Computed values

formula & system & theory & remark & result \\
\hline
amorphous InGaZnO4 of low density (5.53 g/cm³) & O atom (bonded to 1 In and 2 Ga; 3.03 Å from the defect) at an O vacancy (charge 0; the missing O was bonded to 2 In and 2 Zn; nearest metals In at 1.6 Å, In at 1.9 Å, Zn at 2.4 Å, Zn at 3.1 Å and Ga at 3.6 Å) & HSE06 on r2SCAN geometries & such values missed their lab check; a learned potential made the glass & oxygen-17 quadrupolar coupling C_Q 6.21 MHz \\
methylated amorphous SiO2 with 2.8 × 10¹⁴ Si-CH3/cm² and 1.4 × 10¹⁴ OH/cm² (SiOCH model) & reaction O-H* + Ru(acac)3 → O-Ru(acac)2* + Hacac (Ru(acac)3 = tris(acetylacetonato)ruthenium) at a full inhibitor layer of (dimethylamino)trimethylsilane (bound by SiMe3(NMe2) + H* → SiC3H9* + C2H7N; 0.7 per nm²), 1.45 nm² cell, gas at 10 Pa & transition-state theory on HSE06-D3(BJ)//r2SCAN+rVV10 & not checked against measurements; an unconfirmed saddle; one patch of a glass that a learned potential made; the slab may have a lower form; with estimated vibrations & base-10 logarithm of the reverse rate coefficient in s⁻¹ at 250 °C 12.3; lg of the reactive collision probability at the surface at 250 °C -15.3 \\